When Rh_Pd at the 1/2⟨110⟩ edge dislocation in Pd in Fm-3m (b = 1/2⟨110⟩, ξ ∥ ⟨112⟩, (111) glide plane, defect repeated periodically every 9.5 Å along the line) is calculated with DFT-PBEsol, the Rh nearest-neighbour distance in bulk is 2.72 angstrom and the Löwdin partial charge of Rh in bulk material is 0.14 e. When the adsorbed product of the step SiH2Cl* → SiH2* + Cl* (earlier: SiH2Cl2 dissociates at its bond to Cl) on bare Pt(111) surface (coverage = 0.94/nm2) is calculated with r²SCAN on r²SCAN+rVV10 geometries (remark: the program warned about the relaxation's electronic state; the product may have lower forms), the work function (WF) of the surface with the adsorbed species is 5.36 eV. We ran hybrid DFT (HSE06) on a P vacancy near the HfO2/InP(001) (In-terminated) interface (4.9 Å into the InP from interface 2, the lower cation-terminated (001) face of InP against HfO2, at a site bonded to 4 In, Fermi level at the VBM of InP, against black P) (remark: one site in one model; not checked against measurements) and found that its E^f (q = +1) is 1.92 eV, its E^f (q = 0) is 2.98 eV, its E^f (q = -1) is 3.70 eV and its E^f (q = -2) is 5.36 eV. When a vacancy of S in free-standing monolayer PdS2 (pentagonal) is calculated with hybrid DFT (HSE06) (remark: a charge is only barely stable; such values missed their lab check), the transition level ε(−/0) measured from the VBM is 2.04 eV, the transition level ε(−/0) measured down from the CBM is 0.15 eV and the position of the 0/-1 defect transition level relative to E_vac is -4.16 eV.